Calculated properties

Formula  Space group  Case  Method  Remark  Result
Mo on Zr's site in free-standing monolayer 1T-ZrSe2  -  -  rev-vdW-DF2  such values missed their lab check  transition level above valence band (+2/+1) -0.41 eV; transition level below conduction band (+2/+1) 0.86 eV; transition level relative to the vacuum level (+2/+1) -6.17 eV; transition level above valence band (0/-1) 0.17 eV; transition level below conduction band (0/-1) 0.29 eV; transition level relative to the vacuum level (0/-1) -5.59 eV
substitutional defect Se_Sn in an unsupported 1T-SnSe2 sheet one monolayer thick  -  -  r2SCAN+rVV10  an unsure charge correction; such values missed their lab check  transition level above valence band (+2/0) -0.37 eV; transition level below conduction band (+2/0) 1.48 eV; transition level relative to the vacuum level (+2/0) -6.71 eV
beta-Si3N4  -  silver at an interstitial site, spin-polarized, total moment 0 μB at charge state +1 and 1 μB at charge state 0  HISS  this method missed its lab check  transition level above valence band (+1/0) 5.22 eV; transition level below conduction band (+1/0) 1.41 eV
tetragonal HfO2  -  titanium at an interstitial site  HSE06  a lower state may be missing; less sure for a partly filled d or f shell; the host's gap may be too narrow; this method missed its lab check  transition level above valence band (+4/+3) 3.34 eV; transition level below conduction band (+4/+3) 2.98 eV; transition level above valence band (+3/+2) 3.72 eV; transition level below conduction band (+3/+2) 2.59 eV; transition level above valence band (+2/+1) 4.44 eV; transition level below conduction band (+2/+1) 1.87 eV
an adatom of F on free-standing monolayer arsenene (buckled honeycomb)  -  -  dielectric-dependent range-separated hybrid r2SCAN  depends on the cell's size; such values missed their lab check  transition level above valence band (+1/0) 1.06 eV; transition level below conduction band (+1/0) 2.02 eV; transition level relative to the vacuum level (+1/0) -5.23 eV
titanium adatom on a single layer of GaSe in vacuum, with no substrate  -  -  r2SCAN+rVV10  the same atoms are lower as another defect; such values missed their lab check  transition level above valence band (+1/0) 0.69 eV; transition level below conduction band (+1/0) 1.90 eV; transition level relative to the vacuum level (+1/0) -5.39 eV; transition level above valence band (0/-1) 2.05 eV; transition level below conduction band (0/-1) 0.54 eV; transition level relative to the vacuum level (0/-1) -4.03 eV
diamond-cubic Ge  -  nitrogen-vacancy complex (N_Ge–v_Ge), spin-polarized, total moment 0 μB at charge state -1 and 1 μB at charge state -2  HISS  the spin is unsure; this method missed its lab check  transition level above valence band (-1/-2) 0.58 eV; transition level below conduction band (-1/-2) 0.48 eV
3C-SiC  F-43m  carbon divacancy (v_C–v_C), lowest formation energy configuration for each q  r²SCAN  not checked against measurements  transition level above valence band (+1/0) 1.43 eV; pressure coefficient of the transition level's height above the valence band (+1/0) 5 meV/GPa; pressure coefficient of the transition level's depth below the conduction band (+1/0) -8 meV/GPa
interstitial Cu atom in organosilicate glass (SiCOH) with CH3:Si = 1:1  -  energetically preferred site of each cell, arithmetic mean over cells  HSE06 on r2SCAN geometries  not checked against measurements; the glass is a bond-switching model  transition level above valence band (+2/+1) 0.25 eV; transition level above valence band (+1/-1) 4.51 eV
adjacent Se vacancies in the same plane of free-standing monolayer 1T-HfSe2  -  -  HSE06  a shallow level, mostly set by the cell's size; depends on the cell's size; an unsure charge correction; such values missed their lab check  transition level above valence band (+2/+1) 0.85 eV; transition level below conduction band (+2/+1) 0.51 eV; transition level relative to the vacuum level (+2/+1) -5.29 eV
3R-MoS2  R3m  interstitial Al  DD-RSH-CAM  a charge may not be stable; a lower state may be missing; a less sure level; this method missed its lab check  transition level above valence band (+3/+2) 0.13 eV; transition level below conduction band (+3/+2) 1.25 eV
zinc-blende GeSi  -  substitutional gold on the germanium site  r2SCAN with HSE06 band edges  spin-orbit coupling matters here, and is left out; less sure for a partly filled d or f shell  transition level above valence band (0/-1) 0.57 eV; transition level below conduction band (0/-1) 0.53 eV